1. Al23B50 (No. 2): r²SCAN K0 195 GPa